Simulation summary

Crystal  Symmetry  Method  Result
SrCaSnO4 (strontium calcium tin oxide)  Pmc21  DFT-HSE06  Hill shear modulus 61.96 GPa; VRH Young's modulus 159.1 GPa; frequency of the highest optical mode at Γ in the computed cell 621.4 1/cm; mixing enthalpy with respect to Pbam Ca2SnO4 and Pbam Sr2SnO4 8.756 meV per atom; Voigt-Reuss-Hill Poisson ratio ν_VRH 0.283; polycrystalline P-wave velocity 6.218 km/s
Mg2AgGaTe4 (magnesium silver gallium telluride)  I-42m  PET-OMAD-S (machine-learned potential)  Hill shear modulus 14.58 GPa; VRH Young's modulus 38.86 GPa; C11 52.12 GPa; C12 32.76 GPa; C13 32.11 GPa; C33 51.20 GPa